tetragonal iron disilicide (FeSi₂) (P4/mmm, tetragonal), Ag_Si, substituted fraction x = 1/16 by r2SCAN → density of states within about 0.4 eV of the Fermi energy 0.269 states/eV per atom
hexagonal CoNiCu₂ (P6̄m2, hexagonal) by r2SCAN → E_form 0.08 eV atom⁻¹
B2 PdIn, Bi_Pd, substituted fraction x = 1/16 by r2SCAN → energy of substitution 3.26 eV
LiH3NI (P21), neutral H vacancy (site 3 of 3), 24-atom cell, from the pure elements by r2SCAN+D3(BJ) → formation enthalpy 2.55 eV
hexagonal Pt₂B (P6₃/mmc, hexagonal), (101̄1) face, 9.8 Å thick film by r2SCAN → γ_surf 1.11 J m⁻²
CaPdMnGe2 (I-4m2), (100) surface, 4.1 Å film by MS0 → magnetic moment 0.86 μB/atom
orthorhombic Cs₂PdTeSe (Pmc2₁, orthorhombic) by PBEsol → mean electronic dielectric constant ε∞ 7.274, long-wavelength index of refraction (isotropic average) 2.697
tetragonal CsMg₄Bi₃ (P4/mmm, tetragonal), Oᵢ×, 32 atoms/cell by HSE06 → calculated largest energy gap near the Fermi level 0.676 eV, calculated gap between the highest occupied and lowest unoccupied levels 0.676 eV